Computed values

compound, method, remark, "common logarithm of the rate constant of the forward reaction in s⁻¹ per site, at 200 °C and unit coverages", "common logarithm of the rate constant of the forward reaction in s⁻¹ per site, at 300 °C and unit coverages", "common logarithm of the rate constant of the forward reaction in s⁻¹ per site, at 400 °C and unit coverages", "log10 of the reverse rate constant in s⁻¹ at 300 °C, per site at unit coverages"
cyclo[C(CH₂CH₃)(O)CHCHCHCH]* + O* → cyclo[C(CH₂CH₃)(O)CHCCHCH]* + OH* on Ir(100), harmonic transition-state theory on RPBE//rev-vdW-DF2, "the barrier may be too low, as DFT didn't follow the whole path", 0.9, 3.0, 4.5, 5.4